Simulation summary

Task: estimate the the Bethe-Salpeter equation (on r²SCAN's bands, from HSE06's gap) result for Al8O7Cl8 (Cmm2) (gap: HSE06).
Answer: optical gap (first bright exciton, based on the HSE06 fundamental gap) 3.88 eV

Task: estimate the DFT-r2SCAN result for Ho₂LuRu₂Si₃ (Cmcm, orthorhombic).
Answer: average volume per atom 18.6 Å3/atom

Q: What does DD-r²SCANH give for wurtzite AlP?
A: The excess of the smallest direct bandgap over the fundamental bandgap at the DD-r2SCANH level is 0.65 eV.

Task: estimate the HISS result for B₆N₅ (P2₁/c, monoclinic).
Answer: band gap calculated with HISS 0.87 eV and calculated difference between the lowest direct and fundamental band gaps (E_dir − E_g) in HISS 0.26 eV

Task: estimate the DFT-r2SCAN result for NaLaVO₄(001) surface (P4/nmm, tetragonal).
Answer: ionization potential (IP) 2.82 eV

Task: estimate the scattering in proportion to the density of states in r²SCAN with spin-orbit coupling result for BaSb₂Te₄ (P6₃mc, hexagonal) (temperature: 300, doping: 20).
Answer: n-type Seebeck coefficient S (n = 10²⁰ cm⁻³, T = 300 K, scattering rate ∝ DOS) 11 uV/K and Seebeck coefficient α at 300 K for 10²⁰ cm⁻³ hole doping with relaxation time τ ∝ 1/DOS 56 uV/K

Q: What does DFT-r2SCAN give for KC2HO2N10·H2O (P21/c)?
A: The ΔH_f is -0.11 eV/atom.

Task: estimate the DFT-r2SCAN result for the (20-23) surface of HfMoC2 (P63/mmc).
Answer: surface energy 2.82 J m-2

Task: estimate the DFT-r2SCAN result for Li8Ca (I4/mmm).
Answer: average volume per atom 23.8 Å3/atom

Task: estimate the r²SCAN+rVV10 result for LiInHfZrS₆ (C2/c, monoclinic).
Answer: frequency of the lowest Γ-point optical mode 37 cm-1 and maximum phonon frequency ω_max at Γ (with NAC) 410 cm-1

Q: What does DFT-r2SCAN give for RbAu5 (P6/mmm)?
A: The G is 27.3 GPa and the modulus of elasticity is 74 GPa.

Q: What does DFT-HSE06 give for LiGdMgSiO₄F₂ (I4₁/acd, tetragonal)?
A: The ΔH_f is -3.26 eV/atom.